1. PdIn26N27 (palladium indium nitride) (F-43m, no. 216): DFT-HSE06 calculated energy gap 0.34 eV
2. BaAlO(BO3) (P21/c, no. 14): DFT-HSE06 calculated energy gap 6.45 eV
3. Ag2HgGeTe3S (Cm, no. 8): DFT-HSE06 calculated energy gap 0.73 eV
4. CaGeO3 perovskite (Pnma, no. 62): DFT-HSE06 calculated energy gap 3.89 eV